Computed values

At the r²SCAN level, L12 TiCo3(311) (film 5.3 angstroms in thickness) (remark: doubtful) shows a calculated band gap of 0.0 eV.

At the HSE level, FeTeO3F(001) [P2_1/c] (film 12.3 angstroms in thickness) (remark: not the ground state) shows a calculated band gap of 2.6 eV.

According to AM05, a neutral Ti-on-Zn antisite defect in Ti4ZnN2 [Cmcm] (simulation box of 42 atoms) has a density of states within about 0.4 eV of the Fermi level of 0.532 states/eV per atom.

According to r²SCAN, Sc5Fe [P-1] has a lattice constant a of 3.247 Å, a lattice constant b of 5.806 Å, a lattice constant c of 7.730 Å, a density of 3.592 g/cm³, a mean distance to the nearest neighbour of 2.759 Å and a mean distance from Fe to its 8 nearest neighbours of 2.698 Å.

According to GGA-PBEsol, a neutral Si vacancy (5-fold site) in Pt2GeSi2 [P-1] (relative to the pure elements, supercell of 30 atoms) has a formation energy of 2.0 eV.

At the GGA-PBEsol level, YbPb(101) [P4/mmm] (film 11.0 angstroms in thickness) shows a surface energy of 0.7 J/m².

At the r²SCAN level, the (010) surface of La2ZnIrO6 [P21/c] (5.7 Å film) shows a net magnetic moment of 0.1 μB per atom.

According to optB88-vdW, Cd4HgS4Se [Imm2] (remark: doubtful: it includes the strain energy of another functional's geometry) has a formation energy of -0.6 eV per atom.